Calculated properties

crystal & space group & system & method & remark & result \\
\hline
SnPb$_4$Se$_5$ & No. 139 & +1% biaxial strain parallel to (001) & LAK & - & elastic strain energy 2.188 meV atom⁻¹; average in-plane normal stress (+ tensile, − compressive) 1.109 GPa \\
ZrCl$_4$ & No. 13 & uniaxially strained by -1.2% along [100] & PBE+D3(BJ) & - & elastic strain energy 0.262 meV atom⁻¹; uniaxial tensile stress (negative in compression) -0.172 GPa \\
Zr2VN3 & C2/m & +2% biaxial strain in the (001) plane, other dimensions held & MACE-MPA-0 (machine-learned potential) & - & elastic strain energy 14.81 meV atom⁻¹; average in-plane normal stress (+ tensile, − compressive) 9.832 GPa \\
BiCsF$_6$ & No. 148 & +1% biaxial strain parallel to (0001) & PBE & - & elastic strain energy -0.265 meV atom⁻¹; average in-plane normal stress (+ tensile, − compressive) 0.209 GPa \\
Zn$_3$K$_2$P$_2$Br$_2$ & No. 46 & [001]–[100] shear strain: +1.5% & PET-MAD-S 1.6 (machine-learned potential) & doubtful & elastic strain energy -1.625 meV atom⁻¹; shear stress σ$_s$ -0.210 GPa \\
ZnCdMg$_2$O$_4$ & No. 123 & -1.5% biaxial strain parallel to (100) & MACE-MPA-0 (machine-learned potential) & - & elastic strain energy 3.646 meV atom⁻¹; average in-plane normal stress (+ tensile, − compressive) -3.661 GPa \\
shandite-type Pb$_2$Pd$_3$S$_2$ & - & uniaxially strained by -2% along [11$\bar{2}$0] & PBE & - & elastic strain energy 1.308 meV atom⁻¹; uniaxial tensile stress (negative in compression) -0.983 GPa \\
TiO$_2$ & No. 180 & +2% biaxial strain parallel to (10$\bar{1}$0) & Buckingham (force field) & - & elastic strain energy 3.184 meV atom⁻¹; average in-plane normal stress (+ tensile, − compressive) 1.228 GPa \\